Computed values

When the removal of one surface atom as SH(g) on monolayer MoS2, after adsorbing 2.9 H per nm² (1.40 nm² cell) is calculated with HSE06//r²SCAN+rVV10 (remark: not checked against measurements; a rebuilt layer, which a real surface needn't reach; an upper bound), the removal energy of the most easily removed site found, with surface species providing any ligands is 0.52 eV.